First-principles data

Compound & Space group & System & Method & Result \\
\hline
CsKBrI & R3m & +2% strain along [0001], no Poisson relaxation & r2SCAN meta-GGA & minimum optical phonon frequency ω_min at the Γ point (imaginary modes negative) 50.86 1/cm; mean high-frequency relative permittivity 2.569; polarization-averaged long-wavelength refractive index 1.603; birefringence (n_e − n_o) 0.008 \\
MgLaIrGe2 & I-4m2 & - & PET-MAD-S 1.6 (machine-learned potential) & minimum optical phonon frequency ω_min at the Γ point (imaginary modes negative) 74.83 1/cm \\
LaIrSiO & P4/nmm & - & HSE06 hybrid DFT & minimum optical phonon frequency ω_min at the Γ point (imaginary modes negative) 99.93 1/cm \\
Pb7STe6 & R-3m & - & DFT (PBEsol) & minimum optical phonon frequency ω_min at the Γ point (imaginary modes negative) 23.17 1/cm; lattice thermal conductivity (κ_xx + κ_yy + κ_zz)/3 at 300 K 1.325 W m⁻¹ K⁻¹; lattice thermal conductivity κ_⊥ (normal to c) at 300 K 1.220 W m⁻¹ K⁻¹; c-axis component of the lattice thermal conductivity tensor at 300 K 1.536 W m⁻¹ K⁻¹; isotropic average of the lattice thermal conductivity tensor at 300 K in the absence of isotopic disorder 1.328 W m⁻¹ K⁻¹ \\